Nb6/Ti(0001), unreacted with the surface / r²SCAN+rVV10 (remark: this method missed its lab check; the slab's magnetism may be an artefact) / heaped or upright minus flat-lying energy difference: -0.31 eV
the aqueous cleavage of the Si-O bond of Si(NH2)3-OSiH3 (a cluster model of silicon oxynitride) by HF with HCl, 3 further explicit waters, etchant at 1 mol/L, its parts already together, an alternative to the lowest path found, associative path / r²SCAN-D4/SMD//B3LYP-D4 (remark: this method missed its lab check) / overall free-energy barrier ΔG‡ (25 °C, largest climb from the reactants or any earlier minimum): 98.9 kJ mol⁻¹
beta-Ga2O3, pair made of a Ca atom occupying a Ga lattice site and a vacancy on the O sublattice, charge +2, spin 1/2, on the Ga site with 4 O at a mean 1.84 Å and the O site with 3 Ga at a mean 1.91 Å, about C1 symmetry, nucleus: Ga with 4 O at 1.81 to 1.90 Å, 1.9 Å from the atom with the most spin / PBEsol on HSE06 geometries / e²qQ/h for ⁶⁹Ga: 25.0 MHz / net spin within the atom's Voronoi cell: -0.004 electrons
SiO2 on the polar faces of 4H-SiC (model 3), C atom (bonded to 1 P at 1.83 Å and 3 Si at 1.94 to 2.02 Å; bonded to the added P; 1.2 Å into the 4H-SiC from the interface at the Si face (0001) of 4H-SiC) at a Si dangling bond (backed by three C) with P in place of the Si (charge +1; spin moment 1 μB; 0.8 Å into the 4H-SiC from the interface at the Si face (0001) of 4H-SiC) in a stack / HSE06 ΔSCF (remark: atoms' shifts narrowly missed their lab check; one small model of the interface; the mean of any spin-split line) / C 1s binding energy minus its average over interior sites of the 4H-SiC without the defect: 1.77 eV